At the DFT-r2SCAN level, BaB$_{2}$SnO$_{6}$ (space group R$\bar{3}$, #148) (-1% biaxial strain in the (0001) plane) shows a min. optical phonon freq. at Γ (imag. as negative) of 93.30 cm⁻¹, a direction-averaged optical dielectric constant of 3.039, a polarization-averaged long-wavelength refractive index of 1.743 and a birefringence (n$_{e}$ − n$_{o}$) of -0.090.

At the DFT (LDA) level, AgPS (space group Pnma) shows a min. optical phonon freq. at Γ (imag. as negative) of 16.46 cm⁻¹.

According to DFT-PBEsol, RbKLiTiOF$_{5}$ (space group Imm2, #44) has a min. optical phonon freq. at Γ (imag. as negative) of 92.16 cm⁻¹, a direction-averaged optical dielectric constant of 2.518 and a polarization-averaged long-wavelength refractive index of 1.587.

According to r²SCAN+rVV10, OsGaOCl$_{4}$ (space group C2/m, #12) has a min. optical phonon freq. at Γ (imag. as negative) of -64.57 cm⁻¹.

At the DFT-PBEsol level, the potassium sodium hafnium fluoride KNaHfF$_{6}$ (space group P312, #149) shows a min. optical phonon freq. at Γ (imag. as negative) of 70.78 cm⁻¹, a direction-averaged optical dielectric constant of 1.917, a polarization-averaged long-wavelength refractive index of 1.384 and a birefringence (n$_{e}$ − n$_{o}$) of -0.021.

At the HISS level, NiAs-type niobium monosulfide (-3% biaxial strain in the (10-10) plane) shows a min. optical phonon freq. at Γ (imag. as negative) of 168.8 cm⁻¹.

At the DFT-PBEsol level, CuCoZnGa intermetallic (space group F$\bar{4}$3m, #216) shows a min. optical phonon freq. at Γ (imag. as negative) of 158.4 cm⁻¹.

At the HSE06+D3(BJ) level, the zirconium niobium sulfide ZrNb$_{3}$S$_{8}$ (space group P$\bar{3}$m1, #164) shows a min. optical phonon freq. at Γ (imag. as negative) of 117.6 cm⁻¹.

At the r²SCAN+D4 level, the lithium zinc gallium sulfide LiZn$_{2}$GaS$_{4}$ (space group I$\bar{4}$2m, #121) shows a min. optical phonon freq. at Γ (imag. as negative) of 102.3 cm⁻¹, a direction-averaged optical dielectric constant of 5.040, a polarization-averaged long-wavelength refractive index of 2.245 and a birefringence (n$_{e}$ − n$_{o}$) of 0.026.

According to PET-MAD-S 1.6 (machine-learned potential), AgCuAl$_{2}$ intermetallic (space group Cmme, #67) has a min. optical phonon freq. at Γ (imag. as negative) of 74.25 cm⁻¹.

According to DFT-HSE06, Pb4GeSn3 (space group Amm2) has a min. optical phonon freq. at Γ (imag. as negative) of 20.58 cm⁻¹.

At the r²SCAN+D3(BJ) level, arsenic(III) fluoride (space group Cmcm, #63) shows a min. optical phonon freq. at Γ (imag. as negative) of -295.0 cm⁻¹.

According to DFT-r2SCAN, InHCl (space group I4/mmm, #139) has a min. optical phonon freq. at Γ (imag. as negative) of 26.11 cm⁻¹, a direction-averaged optical dielectric constant of 3.658 and a polarization-averaged long-wavelength refractive index of 1.913.

According to Stillinger-Weber (force field), Zn$_{3}$STe$_{2}$ (space group P6$_{3}$mc, #186) has a min. optical phonon freq. at Γ (imag. as negative) of 33.35 cm⁻¹.

At the DFT-r2SCAN level, BaSrBiF (space group P4/nmm) (on the lattice of BaCaBiF) shows a min. optical phonon freq. at Γ (imag. as negative) of 44.48 cm⁻¹.

At the PET-MAD-S 1.6 (machine-learned potential) level, Cs4Au2PBi (space group Amm2) shows a min. optical phonon freq. at Γ (imag. as negative) of 29.74 cm⁻¹.

According to DFT-HSE06, Hf3Fe2Ni (space group P4/mmm) (+3% uniaxial strain along [100]) has a min. optical phonon freq. at Γ (imag. as negative) of 72.59 cm⁻¹.

At the DFT-PBEsol level, GeCd$_{2}$Zn$_{3}$O$_{6}$ (space group R3, #146) shows a min. optical phonon freq. at Γ (imag. as negative) of 64.02 cm⁻¹.

At the DFT-PBEsol level, Ir$_{6}$Zn$_{3}$ZrAl$_{2}$ intermetallic (space group Immm, #71) (-0.75% biaxial strain in the (100) plane) shows a min. optical phonon freq. at Γ (imag. as negative) of 81.15 cm⁻¹.

At the DFT-PBEsol level, Rh$_{2}$Ni$_{3}$ intermetallic (space group Immm, #71) (-0.5% biaxial strain in the (100) plane) shows a min. optical phonon freq. at Γ (imag. as negative) of 106.9 cm⁻¹.

At the DFT-r2SCAN level, Ni$_{7}$Al intermetallic (space group I4/mmm, #139) (+1.5% biaxial strain in the (100) plane, other dimensions held) shows a min. optical phonon freq. at Γ (imag. as negative) of 142.3 cm⁻¹.

According to DFT-r2SCAN, La6Te4SO (space group C2/m) (at 8 GPa) has a min. optical phonon freq. at Γ (imag. as negative) of 55.47 cm⁻¹.

At the PET-OMat-S (machine-learned potential) level, tetragonal silicon disulfide shows a min. optical phonon freq. at Γ (imag. as negative) of 108.0 cm⁻¹.

According to MACE-MPA-0 (machine-learned potential), the niobium hafnium carbide NbHf$_{3}$C$_{4}$ (space group Pmmm, #47) has a min. optical phonon freq. at Γ (imag. as negative) of 129.1 cm⁻¹.